DFT results

1. CoPd3GeSi3 (Pm), +2% biaxial strain in the (001) plane, other dimensions held: GGA-PBEsol electronic density of states near the Fermi level (within about 0.2 eV) 0.295 states/eV per atom, elastic strain energy 12.77 meV per atom, mean biaxial stress (tension positive) 6.900 GPa
2. orthorhombic TiPdSi<sub>2</sub> (Pmn2<sub>1</sub>), -1% uniaxial strain along [001]: GGA-PBE electronic density of states near the Fermi level (within about 0.2 eV) 0.422 states/eV per atom
3. rocksalt hafnium monocarbide (Fm-3m), -2% biaxial strain in the (001) plane: r²SCAN electronic density of states near the Fermi level (within about 0.2 eV) 0.121 states/eV per atom
4. orthorhombic BiSbSeTe<sub>2</sub> (Imm2), +1.5% uniaxial strain along [100]: PBE+D3(BJ) electronic density of states near the Fermi level (within about 0.2 eV) 0.612 states/eV per atom
5. tetragonal CaMoS<sub>2</sub>Cl (I-4m2): GGA-PBE electronic density of states near the Fermi level (within about 0.2 eV) 0.547 states/eV per atom
6. orthorhombic Ga<sub>2</sub>OTeI<sub>2</sub> (Pmm2), on the lattice of Cr2OTeI2: GGA-PBEsol electronic density of states near the Fermi level (within about 0.2 eV) 0.341 states/eV per atom
7. Pt4GeSi (C2/m), at 1.5 GPa: WC electronic density of states near the Fermi level (within about 0.2 eV) 0.248 states/eV per atom
8. hexagonal TiMoTe<sub>4</sub> (P-6m2), on the lattice of WMoTe4: rev-vdW-DF2 electronic density of states near the Fermi level (within about 0.2 eV) 0.400 states/eV per atom